Computed values

HSE06 run on Ga3AlSbAs3 (Amm2) finished: calculated band gap = 0.67 eV
rSCAN run on Cu2ZnBr4 (P-42m), at 1.5 GPa finished: calculated band gap = 1.53 eV
PBEsol run on Zn3S2Se (R3m), +4.5% biaxial strain in the (0001) plane, other dimensions held finished: calculated band gap = 1.33 eV
HISS run on CaCu3Si (I4mm) finished: calculated band gap = 0.00 eV
DD-r2SCANH+SOC run on In2GaAl2As5 (I-4m2), on the lattice of In2GaAl2P5 finished: calculated band gap = 1.89 eV
r2SCAN run on Ca2PtCu3 (R-3m) finished: calculated band gap = 0.00 eV
MS2 run on NiAl2 (Fm-3m) finished: calculated band gap = 0.00 eV
M06 run on lanthanum indate (P63/mmc), +1.2% biaxial strain in the (0001) plane finished: calculated band gap = 3.96 eV